{"formula": "amorphous InGaZnO4 of low density (5.24 g/cm³)", "case": "O atom (bonded to 2 In and 1 Ga at 1.83 to 2.13 Å) (the higher in coupling of 2 such), defect-free, quenched sample 1", "xc": "r2SCAN with semicore states", "remark": "such values missed their lab check; a learned potential made the glass", "C_Q(¹⁷O) [MHz]": 4.72}
{"formula": "amorphous 4:2:3 indium-gallium-zinc oxide", "case": "O atom (bonded to 3 In and 1 Ga; 3.89 Å from the defect) at interstitial H (charge -1; as H on metal; nearest metals In at 1.8 Å, In at 2.1 Å, Zn at 2.5 Å, Ga at 2.5 Å and Zn at 3.2 Å)", "xc": "HSE06 on r2SCAN geometries", "remark": "such values missed their lab check; a learned potential made the glass; usually not the lowest form at this charge; the sign means little, as η is near 1", "C_Q(¹⁷O) [MHz]": -0.97}